Calculated properties

compound	space group	system	functional	remark	energy of cleavage [J/m²]
Ge2SSe	No. 11	freestanding sheet, 2 ML	rev-vdW-DF2	doubtful	0.51
CdCaBr4	No. 10	freestanding sheet, 2 ML	PET-OMat-S+D3(BJ) (machine-learned potential)	-	0.20
TiSSe	P3m1	sheet, 4 layers	PBE+D3(BJ)	-	0.56
carbon	No. 166	freestanding sheet, 3 ML	rev-vdW-DF2	-	0.38
BiSbTe3	No. 8	freestanding sheet, layer number N = 1	PBE+D3(BJ)	-	0.66
SnGeSeTe	No. 6	freestanding sheet, 2 ML	r2SCAN+rVV10	-	0.49
Sn2TiS6	No. 12	freestanding sheet, layer number N = 1	PET-MAD-S 1.6+D3(BJ) (machine-learned potential)	-	0.34
CdI2O6	No. 19	freestanding sheet, 2 ML	PBE+D3(BJ)	doubtful	0.85
Hf2S3Se	No. 8	freestanding sheet, 2 ML	r2SCAN+D3(BJ)	-	0.34
TaHfSe4	No. 10	freestanding sheet, 2 ML	PBE+D3(BJ)	-	0.56
BiSbTe2Se	No. 160	freestanding sheet, layer number N = 1	PET-MAD-S 1.6+D3(BJ) (machine-learned potential)	-	0.38
GaInSe2	No. 156	freestanding sheet, layer number N = 1	PBE+D3(BJ)	-	0.30
zirconium molybdate	No. 164	freestanding sheet, layer number N = 1	PBE+D3(BJ)	-	0.46
In2TeSe	No. 8	freestanding sheet, 2 ML	MACE-MPA-0+D3(BJ) (machine-learned potential)	-	0.29
2H-WSSe	No. 186	freestanding sheet, 2 ML	PBE+D3(BJ)	-	0.64
BiAsSeTe2	No. 160	freestanding sheet, 2 ML	PBE+D3(BJ)	-	0.48